DFT results

Crystal & Case & Functional & Remark & Hafnium-177 hyperfine interaction tensor eigenvalue closest to zero [MHz] & ¹⁷⁷Hf HFC principal value A$_{ii}$ (second largest in magnitude) [MHz] & Largest-magnitude principal value of the ¹⁷⁷Hf hyperfine tensor [MHz] \\
\hline
baddeleyite-type HfO$_{2}$ & interstitial Co, charge +2, spin 1/2, about Ci symmetry, nucleus: Hf with 7 O at 2.02 to 2.27 Å, 3.29 Å from the atom with the most spin, mean of 2 alike & HSE06 & hardly checked against measurements for such a metal; the isotropic part lacks core polarization & 1.83 & 1.91 & 2.35 \\